Calculated properties

When SrPbW$_{2}$S$_{8}$ (I$\bar{4}$) is calculated with DFT-PBEsol, the heat of formation is -0.66 eV atom⁻¹.